First-principles data

formula & case & functional & remark & Hf 4f7/2 binding energy (referenced to the vacuum level of the adsorbate-free surface, calibrated to one measured line) [eV] \\
\hline
clean monoclinic HfO$_{2}$(001) surface & surface Hf atom (bonded to 5 O, and to O of the adsorbate; 0.8 Å below the adsorbate-free surface's top heavy atom; one of 2 alike) beside intact adsorbed Si(OEt)4, adsorbed at a surface density of 0.95 × 10¹⁴ per cm² & HSE06 ΔSCF on r²SCAN+rVV10 geometries & its lab check passed, but had no case like this; the surface is metastable, as it has a lower form; partly dissociated, with a bond stretched by over 18%; its calibration, in a metal, may not carry over; at best metastable, as a reacted form is lower; less sure for a transition metal in a compound & 22.14 \\